Compound, Space group, Theory, "Undoped Seebeck coefficient (a, 600 K) [μV/K]", "Undoped Seebeck coefficient (a, 900 K) [μV/K]", "Undoped Seebeck coefficient (b, 600 K) [μV/K]", "Undoped Seebeck coefficient (b, 900 K) [μV/K]", "Undoped Seebeck coefficient (c, 600 K) [μV/K]", "Undoped Seebeck coefficient (c, 900 K) [μV/K]"
Ag2BaSiSe4, #23, HSE06+SOC, -334, -210, -141, -67, -192, -140